beta-Ga2O3 (C2/m, No. 12), Co replacing Ga (Co_Ga), Ga site with O coordination number 6 and average bond distance 2.00 Å, supercell moment 2 μB for charge 0, 3 μB for charge -1, metastable atomic arrangement for charge 0 by DD-r²SCAN (remark: a lower electronic state was found; such barriers missed their lab check, and real ones can be far lower) -> classical capture barrier from the configuration-coordinate curves (electron capture at charge 0) 0.59 eV, Marcus capture barrier (electron capture at charge 0) 0.69 eV